- low-cristobalite SiO2 (101) facet terminated by single silanols at 4.9/nm², surface O atom (bonded to Si, and to Ni of the adsorbate; level with the adsorbate-free surface's top heavy atom) beside the adsorbed product of the step O-H* + NiCp2 → O-Ni(C5H5)* + CpH, at a coverage of 0.61/nm²: r2SCAN+rVV10 (remark: the product may have lower forms) d(O–Si) 1.61 angstrom, length of the O-Ni bond to the adsorbed species 1.81 angstrom